compound, case, functional, remark, result
the reaction HCHO* → HCO* + H* on Ir(111) precovered with 2.9 PF3 per nm², 1.03 nm² cell, harmonic transition-state theory on optB88-vdW//rev-vdW-DF2, the same calculation in rev-vdW-DF2 missed its lab check on clean surfaces' barriers; the saddle is mainly another motion than the bond's breaking, "200 °C forward rate constant, log10(k/s⁻¹) 11.9; 300 °C forward rate constant, log10(k/s⁻¹) 12.1; 400 °C forward rate constant, log10(k/s⁻¹) 12.2; log10 of the backward rate constant in site⁻¹ s⁻¹ at 300 °C and unit coverages 5.6"
reaction CH* → C* + H* on Al/Cu-terminated θ-CuAl2(101), -, harmonic transition-state theory on RPBE//rev-vdW-DF2, -, "200 °C forward rate constant, log10(k/s⁻¹) -0.2; 300 °C forward rate constant, log10(k/s⁻¹) 2.2; 400 °C forward rate constant, log10(k/s⁻¹) 3.8"
the reaction ZrBr2* → ZrBr* + Br* on Si-terminated ZrSi2(021) (axes c < a < b), -, harmonic transition-state theory on rev-vdW-DF2, this method missed its lab check on barriers, "200 °C forward rate constant, log10(k/s⁻¹) 4.9; 300 °C forward rate constant, log10(k/s⁻¹) 6.2; 400 °C forward rate constant, log10(k/s⁻¹) 7.2; log10 of the backward rate constant in site⁻¹ s⁻¹ at 300 °C and unit coverages 6.7"
reaction Si2H6* → 2 SiH3* on Rh(211) precovered with 1.7 hfac per nm², "1.78 nm² cell, hfac: hexafluoroacetylacetonate", harmonic transition-state theory on rev-vdW-DF2, "this method missed its lab check on clean surfaces' barriers; an adsorbed state may be short-lived; only a state on top of the layer, and a chemisorbed one may have been missed; it may split as it lands; the layer has a lower arrangement that the search missed; the layer rearranges into a higher form than its reference, and a lower one may exist; the search may have missed a lower arrangement of the layer; the path may rise further; only an estimate, as no saddle converged", "200 °C forward rate constant, log10(k/s⁻¹) 9.2; 300 °C forward rate constant, log10(k/s⁻¹) 9.7; 400 °C forward rate constant, log10(k/s⁻¹) 10.0"
"MoSi2(10-11) surface reaction SiBr2CH3* → SiBrCH3* + Br* (hexagonal crystal structure, Si-terminated slab)", -, harmonic transition-state theory on r²SCAN+rVV10//rev-vdW-DF2, "the same calculation in rev-vdW-DF2 missed its lab check on barriers; no saddle, as the path falls straight to the products", "200 °C forward rate constant, log10(k/s⁻¹) 11.1; 300 °C forward rate constant, log10(k/s⁻¹) 11.3; 400 °C forward rate constant, log10(k/s⁻¹) 11.4"
reaction Si(CH3)3(OCH(CH2N(CH3)2)(CH3))* → Si(CH3)2(OCH(CH2N(CH3)2)(CH3))* + CH3* on Cu(111), -, harmonic transition-state theory on RPBE//rev-vdW-DF2, "the reactant is unbound in this method, so this means little", "200 °C forward rate constant, log10(k/s⁻¹) -16.6; 300 °C forward rate constant, log10(k/s⁻¹) -11.8; 400 °C forward rate constant, log10(k/s⁻¹) -8.4"
reaction Ru(C2H5)(Cp)* → Ru(Cp)* + C2H5* on Ru(10-11), -, harmonic transition-state theory on rev-vdW-DF2, "this method missed its lab check on barriers; an adsorbate's ring lies on the surface, and has nearly left its metal; the barrier may be too low, as DFT didn't follow the whole path; the barrier may be far too high, as the path may not begin at the reactant's lowest pose", "200 °C forward rate constant, log10(k/s⁻¹) 6.6; 300 °C forward rate constant, log10(k/s⁻¹) 7.6; 400 °C forward rate constant, log10(k/s⁻¹) 8.3"
reaction Ni(tmeda)(C2H5)Cl* + H* → Ni(tmeda)Cl* + C2H6* on Al-terminated NiAl(100), tmeda: tetramethylethylenediamine, harmonic transition-state theory on optB88-vdW//rev-vdW-DF2, the same calculation in rev-vdW-DF2 missed its lab check on barriers; a bond is so stretched that an adsorbate may be little more than its pieces; a pose with a barely broken bond is lower; an earlier saddle may be higher, log10 of the forward reaction rate per site in s⁻¹ at unit coverages and 200 °C 13.0; log10 of the forward reaction rate per site in s⁻¹ at unit coverages and 300 °C 13.1; log10 of the forward reaction rate per site in s⁻¹ at unit coverages and 400 °C 13.1
the reaction SiH3CH3* → CH3* + SiH3* on Si-terminated MnP-type RhSi(011) (axes b < a < c) precovered with 8.8 Cl per nm², 1.58 nm² cell, harmonic transition-state theory on optB88-vdW//rev-vdW-DF2, the same calculation in rev-vdW-DF2 missed its lab check on clean surfaces' barriers; a pose with a barely broken bond is lower; an adsorbed state may be short-lived; the saddle has no imaginary mode on a rigid slab, "200 °C forward rate constant, log10(k/s⁻¹) -1.0; 300 °C forward rate constant, log10(k/s⁻¹) 0.8; 400 °C forward rate constant, log10(k/s⁻¹) 2.2"
dissociation of adsorbed AlHCl2 into AlHCl* and Cl* on Al-terminated ZrAl3(110) (D0₂₃ structure), -, harmonic transition-state theory on rev-vdW-DF2, this method missed its lab check on barriers, "200 °C forward rate constant, log10(k/s⁻¹) 9.8; 300 °C forward rate constant, log10(k/s⁻¹) 10.3; 400 °C forward rate constant, log10(k/s⁻¹) 10.7; log10 of the backward rate constant in site⁻¹ s⁻¹ at 300 °C and unit coverages 11.1; log10 of the reactive sticking probability at 300 °C 0.0"
step NbBr5* + H* → NbBr4* + HBr* on Si-terminated NbSi2(10-12) at a pre-existing H coverage of 9.8 per nm², in-plane cell area 1.53 nm², harmonic transition-state theory on r²SCAN+rVV10//rev-vdW-DF2, "the same calculation in rev-vdW-DF2 missed its lab check on clean surfaces' barriers; the surface itself rearranges; the layer rearranges into a higher form than its reference, and a lower one may exist; it may split as it lands; the barrier may be too high, as the path starts above the reactants' lowest state; the saddle has no imaginary mode on a rigid slab; may be too fast, as any rise to the separated fragments isn't counted", log10 of the forward reaction rate per site in s⁻¹ at unit coverages and 200 °C -5.2; log10 of the forward reaction rate per site in s⁻¹ at unit coverages and 300 °C -1.8; log10 of the forward reaction rate per site in s⁻¹ at unit coverages and 400 °C 0.6
the reaction Ru(PF3)2* → Ru(PF3)* + PF3* on Ru/Si-terminated CsCl-type RuSi(110) precovered with 6.2 P per nm², 0.97 nm² cell, harmonic transition-state theory on r²SCAN+rVV10//rev-vdW-DF2, "the same calculation in rev-vdW-DF2 missed its lab check on clean surfaces' barriers; the surface itself rearranges; the layer rearranges into a higher form than its reference, and a lower one may exist", "200 °C forward rate constant, log10(k/s⁻¹) -0.4; 300 °C forward rate constant, log10(k/s⁻¹) 2.1; 400 °C forward rate constant, log10(k/s⁻¹) 3.9; log10 of the backward rate constant in site⁻¹ s⁻¹ at 300 °C and unit coverages 4.5"
reaction PtCl2(CO)2* → PtCl2(CO)* + CO* on Si-terminated PtSi(011) (axes b < a < c) precovered with 3.8 N(CH3)2 per nm², in-plane cell area 1.58 nm², harmonic transition-state theory on r²SCAN+rVV10//rev-vdW-DF2, "the same calculation in rev-vdW-DF2 missed its lab check on clean surfaces' barriers; an adsorbed state may be short-lived; it may split as it lands; DFT didn't follow the whole path; may be too fast, as any rise to the separated fragments isn't counted", "200 °C forward rate constant, log10(k/s⁻¹) 9.0; 300 °C forward rate constant, log10(k/s⁻¹) 9.8; 400 °C forward rate constant, log10(k/s⁻¹) 10.4"
the reaction Al(CH3)2Cl* → Al(CH3)2* + Cl* on Al/Co-terminated CoAl(110) precovered with 14.3 Al per nm², 0.91 nm² cell, harmonic transition-state theory on optB88-vdW//rev-vdW-DF2, the same calculation in rev-vdW-DF2 missed its lab check on clean surfaces' barriers; it may split as it lands; further bonds break past the saddle, "200 °C forward rate constant, log10(k/s⁻¹) 10.4; 300 °C forward rate constant, log10(k/s⁻¹) 10.8; 400 °C forward rate constant, log10(k/s⁻¹) 11.2"
surface reaction Mo(HI)(NH)I(ads) → Mo(NH)I(ads) + HI(ads) on Mo/N-terminated β-Mo2N(001), -, harmonic transition-state theory on optB88-vdW//rev-vdW-DF2, the same calculation in rev-vdW-DF2 missed its lab check on barriers; the program warned about an electronic state, "200 °C forward rate constant, log10(k/s⁻¹) 12.6; 300 °C forward rate constant, log10(k/s⁻¹) 12.6; 400 °C forward rate constant, log10(k/s⁻¹) 12.7; log10 of the backward rate constant in site⁻¹ s⁻¹ at 300 °C and unit coverages 9.6"
"Ti(CH3)Cl3* → Ti(CH3)Cl2* + Cl* on Al3Ti(110), Al-terminated, 7.1 CH3 nm⁻² precoverage", in-plane cell area 1.4 nm², harmonic transition-state theory on rev-vdW-DF2, "this method missed its lab check on clean surfaces' barriers; an adsorbed state may be short-lived; the layer has a lower arrangement that the search missed; the surface itself rearranges; the layer rearranges into a higher form than its reference, and a lower one may exist; the search may have missed a lower arrangement of the layer; the layer is metastable; a lower path may have been missed; only an estimate, as no saddle converged; may be too fast, as any rise to the separated fragments isn't counted", "200 °C forward rate constant, log10(k/s⁻¹) -5.5; 300 °C forward rate constant, log10(k/s⁻¹) -2.6; 400 °C forward rate constant, log10(k/s⁻¹) -0.5"
AlI3(a) → AlI2(a) + I(a) on RhAl(110)-Al/Rh, -, harmonic transition-state theory on optB88-vdW//rev-vdW-DF2, "the same calculation in rev-vdW-DF2 missed its lab check on barriers; it probably has a faster way to split; no saddle, as the path falls straight to the products", "200 °C forward rate constant, log10(k/s⁻¹) 12.5; 300 °C forward rate constant, log10(k/s⁻¹) 12.4"
reaction Ni(CH2CCH2)(Cp)* → Ni(Cp)* + CH2CCH2* on Ni-terminated δ-Ni2Si(100) (axes b < a < c), -, harmonic transition-state theory on rev-vdW-DF2, "this method missed its lab check on barriers; an adsorbate's ring lies on the surface, and has nearly left its metal", "200 °C forward rate constant, log10(k/s⁻¹) 9.4; 300 °C forward rate constant, log10(k/s⁻¹) 10.0; 400 °C forward rate constant, log10(k/s⁻¹) 10.4"
decomposition of Al(C2H5)2(Cp)* into Al(C2H5)2* and (Cp)* on Al/Sc-terminated Al3Sc(111), -, harmonic transition-state theory on rev-vdW-DF2, "this method missed its lab check on barriers; an adsorbate's ring lies on the surface, and has nearly left its metal", "200 °C forward rate constant, log10(k/s⁻¹) 11.4; 300 °C forward rate constant, log10(k/s⁻¹) 11.8; 400 °C forward rate constant, log10(k/s⁻¹) 12.0"
surface reaction CHCHCHCHC* + O* ⟶ CCHCHCHC* + OH* on the Pt(111) slab, -, harmonic transition-state theory on RPBE//rev-vdW-DF2, -, log10 of the forward reaction rate per site in s⁻¹ at unit coverages and 200 °C 0.8; log10 of the forward reaction rate per site in s⁻¹ at unit coverages and 300 °C 3.0; log10 of the forward reaction rate per site in s⁻¹ at unit coverages and 400 °C 4.5; log10 of the backward rate constant in site⁻¹ s⁻¹ at 300 °C and unit coverages -2.6
CoH(PF3)4(a) → Co(PF3)4(a) + H(a) on CoSi2(110)-Co/Si, -, harmonic transition-state theory on optB88-vdW//rev-vdW-DF2, the same calculation in rev-vdW-DF2 missed its lab check on barriers, "200 °C forward rate constant, log10(k/s⁻¹) 8.0; 300 °C forward rate constant, log10(k/s⁻¹) 8.9; 400 °C forward rate constant, log10(k/s⁻¹) 9.5; log10 of the backward rate constant in site⁻¹ s⁻¹ at 300 °C and unit coverages 11.6; log10 of the reactive sticking probability at 300 °C -2.6"
elementary step Mo(C6H6)2(ads) → Mo(cyclo[CCHCHCHCHCH])(C6H6)(ads) + H(ads) on Mo(321) precovered with 6.6 CO nm⁻², in-plane cell area 1.67 nm², harmonic transition-state theory on RPBE//rev-vdW-DF2, "a bond is so stretched that an adsorbate may be little more than its pieces; may be too fast, as any rise to the separated fragments isn't counted; the reactant is unbound in this method, so this means little", "200 °C forward rate constant, log10(k/s⁻¹) 6.6; 300 °C forward rate constant, log10(k/s⁻¹) 7.8; 400 °C forward rate constant, log10(k/s⁻¹) 8.7"
*CH3CCHCCH → *CH3CCHC + *CH on the Al-terminated (10-11) facet of Ni2Al3, -, harmonic transition-state theory on r²SCAN+rVV10//rev-vdW-DF2, the same calculation in rev-vdW-DF2 missed its lab check on barriers, "200 °C forward rate constant, log10(k/s⁻¹) -1.2; 300 °C forward rate constant, log10(k/s⁻¹) 1.4; 400 °C forward rate constant, log10(k/s⁻¹) 3.2; log10 of the backward rate constant in site⁻¹ s⁻¹ at 300 °C and unit coverages -10.0"
reaction Cu(acac)* → Cu* + acac* on Al/Cu-terminated η2-CuAl(001) (axes b < c < a), acac: acetylacetonate, harmonic transition-state theory on optB88-vdW//rev-vdW-DF2, the same calculation in rev-vdW-DF2 missed its lab check on barriers, "200 °C forward rate constant, log10(k/s⁻¹) 7.8; 300 °C forward rate constant, log10(k/s⁻¹) 9.1; 400 °C forward rate constant, log10(k/s⁻¹) 9.9; log10 of the backward rate constant in site⁻¹ s⁻¹ at 300 °C and unit coverages 8.0"
formation of Al(N(CH3)2)2Cl* and RuCl(CO)3* from Al(N(CH3)2)2* and RuCl2(CO)3* on the Al/Ru termination of RuAl(110), -, harmonic transition-state theory on optB88-vdW//rev-vdW-DF2, "the same calculation in rev-vdW-DF2 missed its lab check on barriers; the barrier may be too low, as DFT didn't follow the whole path", log10 of the forward reaction rate per site in s⁻¹ at unit coverages and 200 °C 8.4; log10 of the forward reaction rate per site in s⁻¹ at unit coverages and 300 °C 9.1; log10 of the forward reaction rate per site in s⁻¹ at unit coverages and 400 °C 9.6; log10 of the backward rate constant in site⁻¹ s⁻¹ at 300 °C and unit coverages 0.0
formation of CH3* and I* from adsorbed CH3I on (010)-oriented ScSi with Sc/Si surface termination (Miller indices for c < a < b), -, harmonic transition-state theory on rev-vdW-DF2, this method missed its lab check on barriers, "200 °C forward rate constant, log10(k/s⁻¹) 12.3; 300 °C forward rate constant, log10(k/s⁻¹) 12.4; 400 °C forward rate constant, log10(k/s⁻¹) 12.6; log10 of the backward rate constant in site⁻¹ s⁻¹ at 300 °C and unit coverages -8.1; log10 of the reactive sticking probability at 300 °C 0.0"
SiBrCH3* decomposition to CH3* and SiBr* over the Si-terminated (210) facet of HfSi (lattice parameters ordered b < c < a), -, harmonic transition-state theory on optB88-vdW//rev-vdW-DF2, the same calculation in rev-vdW-DF2 missed its lab check on barriers, "200 °C forward rate constant, log10(k/s⁻¹) -1.1; 300 °C forward rate constant, log10(k/s⁻¹) 1.3; 400 °C forward rate constant, log10(k/s⁻¹) 3.0; log10 of the backward rate constant in site⁻¹ s⁻¹ at 300 °C and unit coverages 8.5"
Ni(CH2CHCH2)* + O* → Ni* + CH2CHCH2O* on Ni(111), -, harmonic transition-state theory on r²SCAN+rVV10//rev-vdW-DF2, "the same calculation in rev-vdW-DF2 missed its lab check on barriers; only an estimate, as no saddle converged", log10 of the forward reaction rate per site in s⁻¹ at unit coverages and 200 °C -3.4; log10 of the forward reaction rate per site in s⁻¹ at unit coverages and 300 °C -0.7; log10 of the forward reaction rate per site in s⁻¹ at unit coverages and 400 °C 1.2; log10 of the backward rate constant in site⁻¹ s⁻¹ at 300 °C and unit coverages 5.3
"I atom transfer from adsorbed SiICH3 to the Si-terminated Mo5Si3(110) surface, leaving SiCH3*", -, harmonic transition-state theory on rev-vdW-DF2, this method missed its lab check on barriers, "200 °C forward rate constant, log10(k/s⁻¹) 9.8; 300 °C forward rate constant, log10(k/s⁻¹) 10.3; 400 °C forward rate constant, log10(k/s⁻¹) 10.6; log10 of the backward rate constant in site⁻¹ s⁻¹ at 300 °C and unit coverages 4.1"
reaction Ni(acac)2* → Ni(CH3C(O)CHC(CH2)O)(acac)* + H* on Ni/Si-terminated NiSi(111) precovered with 2.6 H per nm², "1.54 nm² cell, acac: acetylacetonate", harmonic transition-state theory on rev-vdW-DF2, "this method missed its lab check on clean surfaces' barriers; may be too fast, as any rise to the separated fragments isn't counted", "200 °C forward rate constant, log10(k/s⁻¹) -0.5; 300 °C forward rate constant, log10(k/s⁻¹) 1.6; 400 °C forward rate constant, log10(k/s⁻¹) 3.1; log10 of the probability of reaction per impinging gas molecule at 300 °C, provided the layer does not block it 0.0"
the reaction Ti(N(CH3)2)2Cl2* + Si* → Ti(N(CH3)2)2Cl* + SiCl* on Si/Ti-terminated Ti5Si3(0001), -, harmonic transition-state theory on RPBE//rev-vdW-DF2, "the program warned about an electronic state; the barrier may be far too high, as the path may not begin at the reactant's lowest pose; only an estimate, as no saddle converged", log10 of the forward reaction rate per site in s⁻¹ at unit coverages and 200 °C 2.7; log10 of the forward reaction rate per site in s⁻¹ at unit coverages and 300 °C 4.5; log10 of the forward reaction rate per site in s⁻¹ at unit coverages and 400 °C 5.8; log10 of the backward rate constant in site⁻¹ s⁻¹ at 300 °C and unit coverages 3.2